Simulation summary

- RbBaFeH$_{6}$ [No. 216]: DFT-r2SCAN mean Bader basin volume (Rb) 25.0 Å³, mean Bader basin volume (Ba) 28.2 Å³, mean Bader basin volume (Fe) 11.1 Å³, mean Bader basin volume (H) 10.7 Å³